First-principles data

compound & symmetry & method & calculated smallest direct gap [eV] \\
\hline
cubic La$_3$Ag$_3$Sb$_4$ (lanthanum silver antimonide) & #220 & evGW@r²SCAN & 1.014 \\